Crystal  System  Functional  Remark  Result
a-InGaZnO4 at a low density of 5.24 g/cm³  non-defective cell, melt-quench realization 4  r2SCAN ΔSCF  such values missed their lab check; a learned potential made the glass  change in the mean O 1s − In 3d binding energy difference relative to crystalline In2O3 0.15 eV; shift in the mean binding-energy separation (O 1s minus Ga 2p) with respect to crystalline β-Ga2O3 -0.21 eV; change in the mean O 1s − Zn 2p binding energy difference relative to crystalline ZnO -0.30 eV
amorphous multicomponent oxide with In, Ga and Zn cations in a mole ratio of 1:1:4  non-defective cell, melt-quench realization 4  HSE06 ΔSCF on r2SCAN geometries  such values missed their lab check; a learned potential made the glass  change in the mean O 1s − In 3d binding energy difference relative to crystalline In2O3 0.01 eV; shift in the mean binding-energy separation (O 1s minus Ga 2p) with respect to crystalline β-Ga2O3 -0.32 eV; change in the mean O 1s − Zn 2p binding energy difference relative to crystalline ZnO -0.37 eV
amorphous In-Ga-Zn oxide (In:Ga:Zn = 4:2:3)  defect-free, quenched sample 5  HSE06 ΔSCF on r2SCAN geometries  such values missed their lab check; a learned potential made the glass  change in the mean O 1s − In 3d binding energy difference relative to crystalline In2O3 0.09 eV; shift in the mean binding-energy separation (O 1s minus Ga 2p) with respect to crystalline β-Ga2O3 -0.30 eV; change in the mean O 1s − Zn 2p binding energy difference relative to crystalline ZnO -0.37 eV
amorphous ternary oxide containing indium and gallium in a mole ratio of 3 to 1  non-defective cell, melt-quench realization 3  r2SCAN ΔSCF  such values missed their lab check; a learned potential made the glass  change in the mean O 1s − In 3d binding energy difference relative to crystalline In2O3 -0.09 eV; shift in the mean binding-energy separation (O 1s minus Ga 2p) with respect to crystalline β-Ga2O3 -0.37 eV
amorphous In2O3  defect-free, quenched sample 2  LAK ΔSCF on r2SCAN geometries  such values missed their lab check; a learned potential made the glass  change in the mean O 1s − In 3d binding energy difference relative to crystalline In2O3 -0.11 eV
amorphous multicomponent oxide with In, Ga and Zn cations in a mole ratio of 1:1:2  undefected  HSE06 ΔSCF on r2SCAN geometries  such values missed their lab check; a learned potential made the glass  change in the mean binding-energy difference O 1s less In 3d (relative to crystalline In2O3, highest of 6 quenched samples) 0.19 eV; 1σ spread of the change in the mean binding energy difference (O 1s − In 3d) across 6 quenched samples 0.05 eV; change in the mean binding-energy difference O 1s less Zn 2p (relative to crystalline ZnO, mean over 6 quenched samples) -0.32 eV; change in the mean binding-energy difference O 1s less Zn 2p (relative to crystalline ZnO, lowest of 6 quenched samples) -0.36 eV; change in the mean binding-energy difference O 1s less Zn 2p (relative to crystalline ZnO, highest of 6 quenched samples) -0.28 eV; 1σ spread of the change in the mean binding energy difference (O 1s − Zn 2p) across 6 quenched samples 0.03 eV
amorphous multicomponent oxide with In, Ga and Zn cations in a mole ratio of 5:1:6  non-defective cell, melt-quench realization 2  HSE06 ΔSCF on r2SCAN geometries  such values missed their lab check; a learned potential made the glass  change in the mean O 1s − In 3d binding energy difference relative to crystalline In2O3 -0.09 eV; shift in the mean binding-energy separation (O 1s minus Ga 2p) with respect to crystalline β-Ga2O3 -0.26 eV; change in the mean O 1s − Zn 2p binding energy difference relative to crystalline ZnO -0.48 eV
amorphous In-Ga-Zn oxide (In:Ga:Zn = 1:3:6)  defect-free, quenched sample 3  r2SCAN ΔSCF  such values missed their lab check; a learned potential made the glass  change in the mean O 1s − In 3d binding energy difference relative to crystalline In2O3 0.26 eV; shift in the mean binding-energy separation (O 1s minus Ga 2p) with respect to crystalline β-Ga2O3 -0.25 eV; change in the mean O 1s − Zn 2p binding energy difference relative to crystalline ZnO -0.24 eV
amorphous ternary oxide containing indium and gallium in a mole ratio of 1 to 1  non-defective cell, melt-quench realization 2  LAK ΔSCF on r2SCAN geometries  such values missed their lab check; a learned potential made the glass  change in the mean O 1s − In 3d binding energy difference relative to crystalline In2O3 0.09 eV; shift in the mean binding-energy separation (O 1s minus Ga 2p) with respect to crystalline β-Ga2O3 -0.34 eV